First-principles data

[r2SCAN meta-GGA] NaLi2InF6 in R3: cell parameter a = 5.289 Å, unit-cell edge length c = 14.34 Å
[HSE06 hybrid DFT] tetragonal Sr2RhAuN in P4/mmm, substitutional oxygen on the nitrogen site, 1 in 6: density of electronic states g(E) within roughly 0.4 eV on either side of the Fermi level = 0.312 states/eV per atom